Computed values

the gas-phase dissociative ionization e⁻ + RhCp(C2H4) → Rh(C2H4)⁺ + Cp + 2 e⁻ by PBE0-D3(BJ)//ωB97X-D3(BJ) (remark: not checked against measurements) => thermochemical threshold energy at 0 K 10.23 eV
gas-phase dissociative ionization e⁻ + Pt(MeCp)Me2 → PtMe2 + MeCp⁺ + 2 e⁻ by ωB97M-V//ωB97X-D3(BJ) (remark: not checked against measurements; a ground state's spin is unsure) => thermochemical threshold energy at 0 K 10.35 eV